Calculated properties

With r²SCAN, we obtain for the (110) surface of PtSnTe (space group P213) (ending in half a plane of Te over Pt2SnTe) an outer atoms move out from slab middle (Te) of 0.06 Å.
With r²SCAN, we obtain for the Ge_Ga-Be_Ga associate in β-gallia a transition level above valence band (+1/0) of 0.05 eV.
With PBE0, we obtain for Ca on Al's site next to Si on Al's site in wurtzite AlN (space group P63mc) a transition level above valence band (+2/+1) of 0.41 eV and a transition level above valence band (+1/0) of 1.06 eV.
Calculations on an electron trapped by its own lattice distortion in MgZrN2 (space group I41/amd, tetragonal) with r²SCAN (remark: no self-trapped carrier was found) yield a trapping energy of 0.00 eV.